hydroxylated rutile SnO$_{2}$(110) with 4.7 terminal OH and 4.7 μ-OH per nm², reaction O-H* + Ga(NMe2)3 → O-Ga(NMe2)2* + HNMe2 (first ligand exchange), 1.29 nm² cell | rev-vdW-DF2//r2SCAN+rVV10 (remark: not checked against measurements; sensitive to the slab's thickness) | reaction energy after desorption of the gaseous product, relative to the separated reactants -0.53 eV | energy of reaction from isolated reactants to adsorbed products, before any product desorbs -2.13 eV | desorption energy of the gaseous product 1.60 eV
MoOCl$_{4}$* → MoCl$_{4}$* + O* on Mo(321) precovered with 10.8 NH/nm², 1.11 nm² cell | harmonic transition-state theory on rev-vdW-DF2 (remark: this method missed its lab check on clean surfaces' barriers; the layer rearranges into a higher form than its reference, and a lower one may exist; only an estimate, as no saddle converged; may be too fast, as any rise to the separated fragments isn't counted) | log10 of the reactive sticking probability at 300 °C, assuming no blocking by the layer 0.0